Calculated properties

[r2SCAN+U] PuPO4 (P21/c): number of 6d electrons per plutonium atom in filled states = 1.1, occupied Pu 6d band center relative to the valence band maximum = -5.65 eV, number of 5f electrons per plutonium atom in filled states = 5.2, occupied Pu 5f band center relative to the valence band maximum = -0.66 eV, number of 3p electrons per phosphorus atom in filled states = 1.0, occupied P 3p band center relative to the valence band maximum = -7.23 eV
[DFT (r2SCAN)] YTi5 (P-62m): mean imaginary part of the interband dielectric function from 800 to 2500 nm = 44
[DFT (r2SCAN)] TiFeIr2 (P4/mmm): Fermi-level density of states g(EF) in the presence of SOC = 0.67 per eV per atom, E_coh with spin-orbit coupling = 6.14 eV atom⁻¹
[DFT (r2SCAN)] Y3Zr3NiTe2 (P-62m): Fermi-level density of states g(EF) in the presence of SOC = 0.67 per eV per atom
[DFT (r2SCAN)] Na3PaF8 (I4/mmm): basal-plane hole effective mass = 3.0 m₀, m*h,∥c = 9.3 m₀
[r2SCAN+rVV10] C20H32MnN6O12 (P-1): EFG tensor eigenvalue Vzz for Mn = 4.25 ×10²¹ V/m², asymmetry parameter η of the Mn EFG tensor = 0.22, absolute value of eQV_zz/h at the manganese nucleus = 33.9 MHz, highest nuclear quadrupole resonance frequency of manganese = 10.1 MHz
[DFT (r2SCAN)] NiSi3P3 (P21): bulk resistivity times mean free path along the axis where the product is largest = 65.2 ×10⁻¹⁶ Ω m²
[DFT (r2SCAN)] Pt4CuGa (C2/m): absorption cross section per particle volume (C_abs/V) for a small sphere immersed in water, 400 to 700 nm = 18 μm²/μm³, absorption cross section per particle volume (C_abs/V) for a small sphere immersed in water, 700 to 1350 nm = 4.1 μm²/μm³